Relaxed structures from a DFT study of Mo on Si's site at the Si core of the Frank partial of vacancy type in SiC (P63mc)

They can include metastable forms and reference structures, such as a clean host or a free molecule. Learned potentials proposed many of the starting structures, and made any amorphous part.

The defect in the dipole's cell (C360MoSi359, charge +2), relaxed in r2SCAN:
720
Lattice="15.9459 -19.0004 0.0069 16.0182 19.0004 0.1043 0 0 12.3107" pbc="T T T"
Si 21.268 -10.876 0.045
Si 19.47 -8.433 0.047
C 14.188 -6.493 0.047
C 21.254 -8.981 0.053
Si 24.795 -8.017 0.071
C 19.474 -6.543 0.066
C 24.794 -6.124 0.073
Si 15.971 -5.934 0.063
Si 21.224 -5.865 0.066
C 16.017 -4.062 0.095
C 21.232 -3.996 0.082
C 10.703 -3.711 0.064
Si 17.774 -3.445 0.097
Si 12.539 -3.338 0.097
C 17.85 -1.567 0.129
Si 16.107 -0.937 0.145
Si 21.251 -0.943 0.079
C 8.99 2.871 0.117
C 19.488 3.419 0.135
Si 10.731 3.754 0.149
Si 16.023 4.063 0.14
C 10.69 5.615 0.113
Si 7.122 5.755 0.065
C 21.282 5.829 0.102
C 16.01 5.934 0.115
Si 12.455 6.385 0.114
Si 17.767 6.574 0.108
C 7.13 7.667 0.064
C 12.466 8.267 0.094
C 17.77 8.463 0.088
Si 10.658 8.697 0.085
Si 15.992 9.083 0.088
C 10.659 10.588 0.068
C 12.681 -1.512 0.176
Si 10.971 -0.868 0.227
C 16.114 0.93 0.174
C 21.241 0.891 0.193
Si 14.374 1.554 0.195
Si 19.468 1.559 0.174
C 14.289 3.414 0.153
Si 21.246 3.982 0.152
C 11.039 0.921 0.286
Si 9.218 1.029 0.394
Si 6.361 0.231 1.224
C 4.501 -0.356 1.349
C 7.996 -3.322 1.407
Si 4.464 -2.306 1.422
Si 0.816 0.329 1.435
C 16.801 -16.748 1.478
C 18.628 -14.195 1.523
C 13.252 -14.03 1.51
Si 15.049 -13.48 1.519
Si 20.415 -13.512 1.548
C 15.047 -11.567 1.545
C 9.731 -11.117 1.524
Si 13.287 -10.829 1.539
C 7.944 -8.399 1.504
Si 11.511 -8.155 1.54
C 6.165 -5.681 1.479
Si 7.969 -5.228 1.464
C 2.635 -2.902 1.451
C 25.566 0.426 1.514
C 6.355 2.29 1.48
Si 2.681 2.883 1.474
C 20.406 -11.579 1.574
Si 18.611 -10.993 1.562
C 18.597 -9.092 1.579
C 13.263 -8.938 1.555
C 23.925 -8.726 1.601
Si 16.826 -8.458 1.575
Si 22.122 -8.285 1.595
C 16.837 -6.568 1.599
C 22.125 -6.397 1.607
C 11.513 -6.272 1.556
Si 18.599 -5.94 1.608
Si 13.331 -5.836 1.588
Si 23.868 -5.644 1.603
C 18.632 -4.064 1.632
C 13.388 -3.986 1.631
C 23.851 -3.736 1.602
Si 15.167 -3.421 1.64
Si 20.375 -3.412 1.634
Si 9.812 -3.012 1.606
Si 25.546 -2.873 1.6
C 29.127 -2.921 1.58
Mo 23.953 -0.898 1.575
C 30.923 -0.3 1.555
Si 27.376 0.538 1.56
C 27.43 2.536 1.59
Si 29.237 3.046 1.594
Si 8.04 3.315 1.63
Si 23.891 3.77 1.609
C 8.033 5.229 1.616
C 23.938 5.613 1.61
C 18.642 5.928 1.648
Si 25.759 5.988 1.616
Si 9.777 6.108 1.643
Si 20.417 6.499 1.641
C 9.797 7.997 1.627
Si 7.983 8.387 1.605
C 15.122 8.429 1.631
C 20.422 8.378 1.62
Si 23.997 8.713 1.614
Si 13.328 8.952 1.629
Si 18.658 9.076 1.623
C 13.319 10.855 1.61
C 18.645 10.972 1.607
Si 11.512 11.318 1.604
Si 22.204 11.41 1.604
Si 16.862 11.635 1.606
C 11.499 13.245 1.593
C 16.847 13.557 1.589
Si 13.232 14.1 1.589
Si 18.645 14.173 1.581
Si 14.996 16.761 1.567
C 15.263 -1.555 1.683
C 20.464 -1.545 1.664
Si 13.534 -0.915 1.713
Si 18.698 -0.949 1.674
C 13.561 0.928 1.744
C 18.694 0.919 1.717
Si 22.198 1.435 1.73
Si 16.942 1.565 1.709
C 11.677 3.327 1.699
C 22.116 3.293 1.662
C 16.893 3.439 1.68
Si 13.404 3.997 1.688
Si 18.633 4.06 1.678
C 13.37 5.85 1.656
Si 15.122 6.543 1.651
C 9.944 -1.179 1.795
Si 11.82 1.511 1.8
C 8.761 -0.067 2.044
C 7.283 -0.561 2.612
Si 7.181 -2.512 2.902
Si 3.58 0.308 2.923
C 14.075 -16.685 3.024
Si 15.902 -16.09 3.026
Si 8.846 -7.856 3.043
C 8.829 -5.957 3.02
Si 5.315 -4.95 3.01
C 5.348 -3.006 2.971
C 1.735 -0.322 2.965
Si 24.696 1.176 2.993
C 3.598 2.241 3.004
Si 5.413 2.913 3.028
C 15.927 -14.167 3.053
Si 17.726 -13.551 3.066
Si 12.393 -13.304 3.054
C 17.722 -11.632 3.094
C 12.383 -11.394 3.075
Si 15.947 -10.968 3.089
Si 21.268 -10.876 3.119
Si 10.639 -10.577 3.065
C 15.934 -9.074 3.108
C 21.254 -8.981 3.125
C 10.598 -8.688 3.072
Si 14.175 -8.371 3.101
Si 19.471 -8.433 3.124
Si 24.795 -8.017 3.135
C 14.189 -6.492 3.125
C 19.475 -6.543 3.143
C 24.796 -6.125 3.13
Si 15.972 -5.934 3.141
Si 10.656 -5.576 3.094
Si 26.525 -5.24 3.136
C 10.702 -3.711 3.141
C 26.502 -3.277 3.136
Si 28.206 -2.312 3.125
C 28.168 -0.265 3.107
Si 30.029 0.362 3.112
C 24.706 3.024 3.117
Si 26.581 3.309 3.131
C 5.39 4.879 3.08
Si 7.122 5.755 3.143
Si 23.081 6.315 3.15
C 7.13 7.667 3.141
C 10.66 10.588 3.143
C 21.306 10.839 3.144
C 15.977 10.985 3.148
Si 14.179 11.56 3.145
Si 19.541 11.584 3.143
C 14.154 13.502 3.13
C 19.531 13.504 3.124
Si 15.939 14.191 3.125
C 15.916 16.12 3.109
Si 17.742 16.753 3.093
Si 21.225 -5.863 3.152
C 16.018 -4.062 3.173
C 21.236 -3.996 3.169
Si 17.775 -3.443 3.178
Si 12.538 -3.338 3.174
Si 22.959 -3.307 3.182
C 17.853 -1.567 3.211
Si 16.111 -0.938 3.222
Si 21.279 -0.914 3.248
C 16.121 0.929 3.248
C 8.989 2.871 3.194
C 14.291 3.414 3.229
C 19.498 3.416 3.21
Si 10.731 3.754 3.226
Si 21.26 3.959 3.206
Si 16.025 4.062 3.217
C 26.604 5.226 3.15
C 10.689 5.615 3.189
C 21.286 5.822 3.171
C 16.01 5.933 3.191
Si 12.455 6.385 3.191
Si 17.768 6.573 3.184
C 23.08 8.188 3.151
C 12.466 8.267 3.171
C 17.77 8.462 3.164
Si 10.658 8.697 3.163
Si 21.326 8.95 3.156
Si 15.992 9.083 3.165
C 12.68 -1.512 3.252
C 23.039 -1.442 3.289
Si 10.971 -0.868 3.304
C 21.315 0.914 3.29
Si 14.38 1.554 3.271
Si 19.553 1.554 3.253
C 11.038 0.921 3.363
Si 9.218 1.029 3.471
Si 6.36 0.231 4.302
C 4.5 -0.356 4.428
Si 7.969 -5.228 4.542
C 7.996 -3.322 4.485
C 2.635 -2.902 4.53
Si 4.463 -2.306 4.5
Si 0.819 0.327 4.521
C 16.802 -16.749 4.559
C 18.628 -14.195 4.601
C 13.244 -14.041 4.588
Si 15.044 -13.487 4.596
Si 20.415 -13.512 4.626
C 15.045 -11.571 4.622
C 9.732 -11.112 4.601
Si 18.611 -10.994 4.64
Si 13.288 -10.827 4.617
C 13.263 -8.936 4.633
C 7.945 -8.396 4.581
Si 11.511 -8.153 4.617
C 11.513 -6.272 4.633
C 6.164 -5.68 4.556
C 30.934 -0.303 4.648
C 25.357 0.407 4.559
Si 27.271 0.515 4.624
C 6.355 2.29 4.558
Si 2.681 2.882 4.553
C 20.406 -11.58 4.65
C 18.598 -9.093 4.657
C 23.927 -8.729 4.675
Si 16.827 -8.459 4.653
Si 22.117 -8.3 4.672
C 16.837 -6.569 4.677
C 22.116 -6.429 4.684
Si 18.599 -5.941 4.686
Si 13.331 -5.836 4.666
Si 23.863 -5.71 4.685
C 18.63 -4.066 4.711
C 13.387 -3.986 4.708
C 23.846 -3.89 4.689
Si 15.166 -3.421 4.717
Si 20.371 -3.409 4.718
Si 9.812 -3.012 4.684
Si 25.497 -2.972 4.685
C 29.129 -2.929 4.665
Si 24.227 -1.105 4.7
C 27.391 2.509 4.666
Si 29.216 3.028 4.67
Si 8.04 3.315 4.707
Si 23.886 3.777 4.675
Si 18.638 4.056 4.747
C 8.033 5.228 4.694
C 23.942 5.622 4.675
C 13.371 5.848 4.732
C 18.643 5.927 4.723
Si 25.761 5.994 4.691
Si 9.778 6.107 4.72
Si 15.123 6.543 4.727
Si 20.418 6.499 4.709
C 9.799 7.994 4.704
Si 7.985 8.386 4.681
C 15.124 8.428 4.708
C 20.422 8.379 4.695
Si 23.998 8.717 4.69
Si 13.329 8.95 4.707
Si 18.658 9.076 4.699
C 13.32 10.853 4.687
C 18.645 10.973 4.684
Si 11.512 11.312 4.68
Si 22.203 11.411 4.681
Si 16.862 11.635 4.684
C 11.497 13.238 4.667
C 16.846 13.557 4.667
Si 13.23 14.095 4.668
Si 18.645 14.173 4.659
Si 14.997 16.758 4.65
C 15.261 -1.555 4.758
C 20.439 -1.546 4.767
Si 13.533 -0.915 4.788
Si 18.692 -0.939 4.759
C 13.561 0.928 4.818
C 18.702 0.927 4.782
Si 16.954 1.566 4.78
C 11.677 3.327 4.776
C 22.102 3.337 4.751
C 16.895 3.44 4.756
Si 13.404 3.996 4.763
C 9.943 -1.179 4.872
Si 11.82 1.511 4.875
Si 22.193 1.494 4.9
C 8.76 -0.068 5.121
C 7.283 -0.561 5.69
C 5.349 -3.006 6.049
Si 7.181 -2.513 5.98
C 1.735 -0.324 6.048
Si 3.58 0.307 6.003
Si 24.51 1.26 5.981
C 14.058 -16.693 6.101
Si 15.892 -16.095 6.102
C 15.922 -14.172 6.131
Si 17.723 -13.553 6.143
Si 12.392 -13.301 6.13
Si 10.64 -10.575 6.142
Si 8.846 -7.856 6.121
C 8.829 -5.958 6.099
Si 5.315 -4.95 6.088
C 3.597 2.24 6.083
Si 5.413 2.912 6.106
C 17.721 -11.635 6.172
C 12.386 -11.391 6.152
Si 15.945 -10.971 6.167
Si 21.267 -10.881 6.198
C 15.934 -9.076 6.186
C 21.253 -8.99 6.205
C 10.598 -8.687 6.15
Si 14.174 -8.371 6.179
Si 19.471 -8.435 6.202
Si 24.802 -8.036 6.219
C 14.188 -6.493 6.202
C 19.476 -6.545 6.221
C 24.804 -6.163 6.217
Si 15.971 -5.934 6.218
Si 21.229 -5.869 6.226
Si 10.655 -5.576 6.172
Si 26.526 -5.261 6.219
C 21.244 -3.999 6.242
C 10.702 -3.712 6.219
Si 22.982 -3.324 6.226
C 26.497 -3.326 6.216
Si 28.178 -2.332 6.2
C 23.139 -1.424 6.228
C 28.102 -0.275 6.172
Si 29.996 0.357 6.183
C 24.709 3.079 6.197
Si 26.563 3.319 6.209
C 5.39 4.878 6.158
C 26.609 5.236 6.225
Si 7.122 5.754 6.22
Si 23.079 6.322 6.221
C 7.131 7.665 6.218
C 23.08 8.192 6.227
C 12.47 8.262 6.249
C 17.771 8.463 6.241
Si 10.663 8.69 6.24
Si 21.325 8.951 6.231
Si 15.993 9.082 6.243
C 10.667 10.575 6.221
C 21.305 10.839 6.222
C 15.977 10.984 6.226
Si 14.179 11.557 6.224
Si 19.541 11.584 6.22
C 14.152 13.499 6.21
C 19.531 13.503 6.201
Si 15.937 14.189 6.205
C 15.914 16.118 6.19
Si 17.741 16.751 6.173
C 16.015 -4.063 6.25
Si 17.772 -3.443 6.253
Si 12.537 -3.338 6.251
C 17.841 -1.568 6.287
C 12.679 -1.512 6.329
Si 16.104 -0.937 6.299
Si 21.337 -0.922 6.291
C 16.116 0.93 6.318
Si 14.376 1.554 6.344
Si 19.532 1.552 6.331
C 8.989 2.871 6.272
C 14.29 3.414 6.306
C 19.491 3.419 6.289
Si 10.731 3.753 6.303
Si 21.246 3.986 6.276
Si 16.024 4.062 6.291
C 10.69 5.614 6.267
C 21.28 5.841 6.251
C 16.011 5.933 6.268
Si 12.457 6.382 6.268
Si 17.769 6.574 6.258
Si 10.97 -0.868 6.381
C 11.038 0.921 6.439
C 21.271 0.909 6.397
Si 9.218 1.029 6.548
Si 6.361 0.231 7.38
C 4.502 -0.357 7.506
C 16.794 -16.752 7.636
C 6.164 -5.681 7.634
Si 7.969 -5.229 7.62
C 7.996 -3.322 7.563
C 2.636 -2.903 7.608
Si 4.464 -2.307 7.578
Si 0.808 0.326 7.597
C 25.269 0.443 7.575
C 6.356 2.29 7.636
Si 2.677 2.88 7.63
C 18.625 -14.197 7.679
C 13.239 -14.043 7.665
Si 15.04 -13.489 7.674
Si 20.414 -13.514 7.704
C 15.044 -11.573 7.7
C 20.405 -11.583 7.729
C 9.733 -11.11 7.678
Si 18.61 -10.996 7.717
Si 13.288 -10.827 7.695
C 18.597 -9.095 7.735
C 13.263 -8.937 7.711
Si 16.826 -8.46 7.731
C 7.944 -8.398 7.66
Si 22.118 -8.305 7.749
Si 11.511 -8.154 7.696
C 11.513 -6.272 7.712
Si 13.33 -5.837 7.744
C 29.116 -2.93 7.743
Si 24.219 -1.115 7.719
C 30.905 -0.307 7.722
Si 27.203 0.525 7.678
C 27.375 2.511 7.74
Si 29.202 3.024 7.746
Si 23.883 3.802 7.742
C 16.846 13.555 7.745
Si 13.225 14.091 7.747
Si 18.645 14.172 7.737
Si 14.985 16.755 7.727
C 23.927 -8.738 7.757
C 16.836 -6.57 7.754
C 22.116 -6.434 7.761
Si 18.599 -5.942 7.762
Si 23.865 -5.717 7.757
C 18.63 -4.067 7.785
C 13.385 -3.987 7.786
C 23.843 -3.896 7.756
Si 15.164 -3.421 7.793
Si 20.375 -3.416 7.782
Si 9.813 -3.012 7.761
Si 25.496 -2.979 7.755
C 15.254 -1.555 7.835
C 20.457 -1.554 7.809
Si 18.697 -0.949 7.82
Si 8.04 3.315 7.785
C 16.889 3.44 7.833
C 22.092 3.357 7.82
Si 13.404 3.996 7.841
Si 18.629 4.062 7.817
C 8.033 5.228 7.772
C 23.937 5.638 7.753
C 13.372 5.847 7.811
C 18.641 5.931 7.801
Si 25.761 5.997 7.765
Si 9.779 6.105 7.798
Si 15.124 6.542 7.804
Si 20.414 6.508 7.786
C 9.801 7.992 7.782
Si 7.985 8.381 7.76
C 15.125 8.427 7.786
C 20.421 8.385 7.775
Si 23.997 8.714 7.769
Si 13.331 8.947 7.784
Si 18.657 9.077 7.777
C 13.322 10.848 7.765
C 18.645 10.973 7.762
Si 11.514 11.305 7.76
Si 22.203 11.409 7.759
Si 16.862 11.634 7.761
C 11.499 13.224 7.752
C 9.944 -1.178 7.95
Si 13.53 -0.914 7.865
C 13.559 0.929 7.894
C 18.669 0.919 7.85
Si 16.929 1.566 7.855
C 11.676 3.327 7.853
Si 11.819 1.512 7.952
Si 22.165 1.517 7.958
C 8.761 -0.067 8.199
C 7.284 -0.561 8.767
Si 24.457 1.283 9.013
C 5.349 -3.006 9.127
Si 7.182 -2.513 9.057
C 1.734 -0.325 9.12
Si 3.58 0.307 9.078
C 14.048 -16.693 9.177
Si 15.889 -16.096 9.18
C 15.919 -14.173 9.209
Si 17.721 -13.554 9.221
Si 12.388 -13.304 9.207
C 17.72 -11.635 9.25
C 12.383 -11.393 9.23
Si 15.944 -10.972 9.244
Si 10.638 -10.579 9.221
C 10.598 -8.689 9.23
Si 8.845 -7.857 9.199
C 8.829 -5.958 9.177
Si 5.315 -4.951 9.166
C 23.117 -1.428 9.244
C 28.034 -0.271 9.246
C 3.597 2.24 9.159
Si 5.413 2.912 9.184
C 5.39 4.878 9.236
Si 17.74 16.75 9.248
Si 21.267 -10.881 9.277
C 15.933 -9.077 9.263
C 21.253 -8.99 9.284
Si 14.174 -8.371 9.257
Si 19.471 -8.436 9.279
Si 24.801 -8.036 9.299
C 14.187 -6.493 9.28
C 19.475 -6.546 9.299
C 24.801 -6.162 9.298
Si 15.97 -5.935 9.295
Si 21.228 -5.871 9.3
Si 10.655 -5.576 9.25
Si 26.523 -5.262 9.296
C 16.014 -4.063 9.327
C 21.239 -4.001 9.315
C 10.702 -3.712 9.297
Si 17.77 -3.445 9.327
Si 12.538 -3.338 9.329
Si 22.976 -3.328 9.282
C 26.489 -3.328 9.293
Si 28.162 -2.333 9.276
Si 21.315 -0.953 9.342
Si 29.977 0.361 9.259
C 8.99 2.871 9.35
C 24.696 3.084 9.263
Si 26.552 3.318 9.28
Si 21.234 4.004 9.327
C 26.604 5.233 9.302
C 10.69 5.614 9.346
Si 7.122 5.754 9.299
C 21.278 5.846 9.334
C 16.01 5.934 9.347
Si 23.082 6.313 9.306
Si 12.457 6.382 9.346
Si 17.768 6.575 9.338
C 7.131 7.665 9.298
C 23.081 8.185 9.31
C 12.47 8.262 9.327
C 17.771 8.463 9.32
Si 10.663 8.69 9.319
Si 21.325 8.949 9.312
Si 15.993 9.082 9.321
C 10.666 10.575 9.302
C 21.306 10.837 9.301
C 15.977 10.984 9.304
Si 14.179 11.557 9.301
Si 19.541 11.584 9.298
C 14.152 13.498 9.287
C 19.532 13.503 9.279
Si 15.937 14.188 9.281
C 15.914 16.117 9.263
C 17.837 -1.569 9.352
C 12.68 -1.511 9.409
Si 16.1 -0.937 9.371
C 16.107 0.931 9.398
C 21.213 0.89 9.425
Si 14.37 1.554 9.423
Si 19.457 1.558 9.387
C 14.288 3.414 9.385
C 19.483 3.421 9.364
Si 10.731 3.753 9.382
Si 16.022 4.063 9.37
Si 10.971 -0.867 9.46
C 11.039 0.921 9.518
Si 9.218 1.029 9.627
Si 6.361 0.231 10.457
C 7.997 -3.322 10.641
C 4.501 -0.357 10.582
C 16.798 -16.751 10.71
C 13.235 -14.046 10.743
C 7.944 -8.4 10.738
C 6.165 -5.681 10.712
Si 7.969 -5.229 10.697
C 2.636 -2.903 10.684
Si 4.464 -2.306 10.655
Si 24.173 -1.107 10.747
Si 0.813 0.327 10.666
C 25.091 0.506 10.689
C 6.356 2.29 10.713
Si 2.679 2.881 10.706
C 18.626 -14.196 10.756
Si 15.04 -13.49 10.752
Si 20.414 -13.513 10.782
C 15.042 -11.573 10.778
C 20.406 -11.58 10.808
C 9.727 -11.121 10.756
Si 18.611 -10.994 10.795
Si 13.286 -10.829 10.772
C 18.597 -9.093 10.812
C 13.263 -8.938 10.789
C 23.927 -8.729 10.839
Si 16.826 -8.46 10.808
Si 22.117 -8.3 10.827
Si 11.511 -8.155 10.774
C 16.835 -6.57 10.831
C 22.115 -6.427 10.839
C 11.513 -6.272 10.789
Si 18.597 -5.945 10.839
Si 13.331 -5.836 10.821
Si 23.861 -5.705 10.83
C 23.839 -3.882 10.826
Si 9.813 -3.012 10.839
Si 25.488 -2.959 10.824
C 29.121 -2.926 10.812
C 30.917 -0.304 10.785
Si 27.186 0.554 10.771
C 27.361 2.511 10.82
Si 29.204 3.023 10.825
Si 23.896 3.74 10.835
C 8.033 5.228 10.85
C 23.931 5.592 10.844
Si 25.755 5.982 10.845
Si 7.985 8.386 10.84
Si 23.996 8.713 10.848
C 13.319 10.853 10.844
C 18.645 10.973 10.84
Si 11.512 11.312 10.84
Si 22.203 11.409 10.837
Si 16.862 11.634 10.839
C 11.495 13.238 10.834
C 16.847 13.556 10.822
Si 13.228 14.096 10.823
Si 18.645 14.172 10.814
Si 14.99 16.756 10.798
C 18.624 -4.07 10.862
C 13.387 -3.986 10.864
Si 15.166 -3.421 10.872
Si 20.364 -3.422 10.853
C 15.261 -1.554 10.915
C 20.42 -1.559 10.861
Si 13.533 -0.915 10.945
Si 18.672 -0.946 10.889
C 18.66 0.926 10.935
Si 16.92 1.567 10.937
Si 8.04 3.315 10.863
C 11.676 3.327 10.932
C 22.081 3.337 10.891
C 16.888 3.441 10.913
Si 13.404 3.997 10.921
Si 18.627 4.065 10.903
C 13.371 5.849 10.89
C 18.641 5.931 10.881
Si 9.778 6.107 10.876
Si 15.123 6.543 10.884
Si 20.414 6.504 10.872
C 9.799 7.994 10.86
C 15.124 8.428 10.864
C 20.421 8.381 10.856
Si 13.329 8.95 10.862
Si 18.657 9.077 10.856
C 9.944 -1.178 11.028
C 13.56 0.929 10.976
Si 11.819 1.511 11.032
Si 21.794 1.586 10.957
C 8.761 -0.067 11.277
C 7.284 -0.56 11.845
Si 7.181 -2.512 12.135
Si 5.315 -4.95 12.244
C 5.349 -3.006 12.204
C 23.015 -1.439 12.203
C 1.734 -0.323 12.195
Si 3.58 0.308 12.155
C 3.598 2.241 12.236
C 14.065 -16.686 12.251
Si 15.898 -16.092 12.255
C 15.925 -14.169 12.286
Si 17.724 -13.552 12.298
Si 12.389 -13.306 12.287
C 17.721 -11.633 12.327
C 12.381 -11.396 12.307
Si 15.946 -10.969 12.321
Si 10.636 -10.581 12.298
C 15.934 -9.075 12.34
C 10.597 -8.691 12.306
Si 14.175 -8.371 12.334
Si 8.846 -7.857 12.276
C 8.829 -5.958 12.254
Si 10.656 -5.576 12.328
Si 22.953 -3.309 12.338
Si 28.192 -2.311 12.346
C 28.113 -0.26 12.3
Si 30.01 0.366 12.318
Si 5.414 2.912 12.261
C 5.39 4.878 12.313
C 15.915 16.12 12.339
Si 17.741 16.752 12.325
Si 26.522 -5.24 12.377
C 26.494 -3.275 12.367
Si 24.642 1.182 12.394
C 24.694 3.027 12.388
Si 26.568 3.307 12.379
C 26.6 5.223 12.383
Si 23.083 6.308 12.387
C 23.081 8.181 12.386
Si 21.326 8.948 12.391
C 21.307 10.837 12.378
C 15.977 10.985 12.381
Si 14.179 11.56 12.378
Si 19.542 11.584 12.376
C 14.154 13.502 12.363
C 19.532 13.503 12.357
Si 15.939 14.19 12.358
